Ca2F8Ge [C2/m] by evGW0@r²SCAN → theoretical band gap Eg 10.80 eV
silicon tetrachloride [I-43m], pressurized to 0.5 GPa by r²SCAN0 → theoretical band gap Eg 8.32 eV
CaMgSb [I4/mmm], under uniaxial strain of -1% in the [001] direction by BEEF-vdW → theoretical band gap Eg 0.00 eV
magnesium nitride [P-3m1], -1.5% biaxial strain parallel to (11-20) by DFT (PBEsol) → theoretical band gap Eg 1.75 eV; vs measured: unstrained Mg3N2 (anti-bixbyite, Ia-3): band gap 2.8 eV
CdO6Sn4Zn [Pm] by mBJ → theoretical band gap Eg 1.15 eV
Ge4STe3 [R3m] by TPSSh → theoretical band gap Eg 0.65 eV
CNNbSc [P-6m2] by TPSS → theoretical band gap Eg 0.00 eV
ScCu2Al3 [P6/mmm] by HSE06 hybrid DFT → theoretical band gap Eg 0.00 eV
downeyite (selenium dioxide), -3.6% axial strain along [100] at fixed cross-section by PBE0 → theoretical band gap Eg 5.67 eV
Hf4InPt4Sb2Tl [I-4] by HSE06 hybrid DFT → theoretical band gap Eg 1.18 eV
Al4CaCuGe2 [R-3m] by HSE06 hybrid DFT → theoretical band gap Eg 0.00 eV
Si2SSe3 [C2/m], C2/m order with 50% unlike pairs by DFT-LDA → theoretical band gap Eg 1.98 eV